Calculated properties

At the PBE level, N8 Sn3 Ti3 (P-6, #174) shows a bulk modulus of 123 GPa. At the PBEsol level, As1 Ga1 In1 Sb1 (R3m, #160) shows a bulk modulus of 54 GPa.